{"compound": "V₂WCN₂", "space_group": "Fmmm, No. 69", "system": "with the lattice vectors of CrV₂CN₂", "method": "HSE06 hybrid DFT", "electronic DOS in a window of about ±0.4 eV centered on the Fermi energy [states/eV per atom]": 0.574}
{"compound": "Ti4RuFe3", "space_group": "I4/mmm", "system": "at 8 GPa", "method": "DFT (PBEsol)", "remark": "doubtful: the average over energy may be far from the value at the Fermi level itself, and can even change the other way", "electronic DOS in a window of about ±0.4 eV centered on the Fermi energy [states/eV per atom]": 0.443}
{"compound": "Sn₃Zn₆In₂Sr₄Ge₅", "space_group": "Fmm2, No. 42", "method": "DFT (PBEsol)", "remark": "doubtful", "electronic DOS in a window of about ±0.4 eV centered on the Fermi energy [states/eV per atom]": 0.217}
{"compound": "Al₄NiCo₅Ti₂", "space_group": "I4/mmm, No. 139", "system": "+0.5% [001] uniaxial strain", "method": "DFT (PBEsol)", "electronic DOS in a window of about ±0.4 eV centered on the Fermi energy [states/eV per atom]": 0.689, "E(ε) − E(0) [meV atom⁻¹]": 0.259, "σ (uniaxial, tension positive) [GPa]": 0.738}
{"compound": "CuNiLaNaAs₂", "space_group": "P6̄m2, No. 187", "method": "DFT-LDA", "electronic DOS in a window of about ±0.4 eV centered on the Fermi energy [states/eV per atom]": 0.548}
{"compound": "Mg₃AuRh₄", "space_group": "I4₁/amd, No. 141", "method": "DFT-LDA", "electronic DOS in a window of about ±0.4 eV centered on the Fermi energy [states/eV per atom]": 0.876}
{"compound": "PtYSiGe", "space_group": "Cm, No. 8", "method": "r2SCAN meta-GGA", "electronic DOS in a window of about ±0.4 eV centered on the Fermi energy [states/eV per atom]": 0.291, "ΔE relative to the C2/m configuration [meV atom⁻¹]": 5.333}
{"compound": "Re₃W₂S₆Se₄", "space_group": "Cm, No. 8", "system": "pressure: 2 GPa", "method": "rev-vdW-DF2", "electronic DOS in a window of about ±0.4 eV centered on the Fermi energy [states/eV per atom]": 0.333}
{"compound": "Cr₆NbGe₆", "space_group": "P6/mmm, No. 191", "method": "SOGGA", "electronic DOS in a window of about ±0.4 eV centered on the Fermi energy [states/eV per atom]": 0.944}
{"compound": "Pt3Cu2Al", "space_group": "Cmmm", "method": "HSE06 hybrid DFT", "electronic DOS in a window of about ±0.4 eV centered on the Fermi energy [states/eV per atom]": 0.247}
{"compound": "VNbB₂", "space_group": "P2₁/m, No. 11", "system": "ordered, space group P21/m, 60% unlike pairs", "method": "MS-PBEl", "electronic DOS in a window of about ±0.4 eV centered on the Fermi energy [states/eV per atom]": 0.292}
{"compound": "Y8AsPS4", "space_group": "Amm2", "method": "DFT (PBEsol)", "electronic DOS in a window of about ±0.4 eV centered on the Fermi energy [states/eV per atom]": 0.569}